Calculations on a substitutional Bi impurity at the Sn site (BiSn) (next to 4 S and 2 Te) in a sheet of Sn2S3Te (substitution level 1/12) with hybrid DFT (HSE06) (remark: doubtful) yield a work function of 6.2 eV.

With MACE-MPA-0 (machine-learned potential), we obtain for a substitutional Sn impurity at the In site (SnIn) in NaCl-type InTe (substitution level 1/16) a substitution energy of 0.1 eV.

Calculations on a neutral Zn vacancy (2-fold site) in Zn3In2Ge3N8 in Cmm2 (32-atom cell) with DFT-PBEsol (remark: doubtful: the cell, or its vacuum, may be too small for this result) yield a density of states within about 0.4 eV of the Fermi level of 0.086 states/eV per atom.

With DFT (r2SCAN), we obtain for Mn substituting for Si (next to 2 Si and 6 Zr) in ZrSi2 in Cmcm (1 in 36) a substitution energy of 0.9 eV.

Calculations on ScAg5O9 in #1 (far configuration) with BEEF-vdW (remark: doubtful: it includes the strain energy of another functional's geometry) yield an interaction energy of the pair (negative for attraction) of -0.135 eV.

With rVV10, we obtain for Sc4Se3STe2 in Cm a formation energy of -1.5 eV per atom.

Calculations on a neutral S monovacancy (VS) (next to 5 Ba and 1 Sn) in Ba3SnS4 in #25 (vs. pure elements, 32 atoms/cell) with DFT-PBEsol yield a formation energy of 3.7 eV.

Calculations on a substitutional Li impurity at the Sn site (LiSn) in rock salt SnSe (substitution level 1/16) with optB86b-vdW yield a calculated gap between filled and empty levels of 0.000 eV.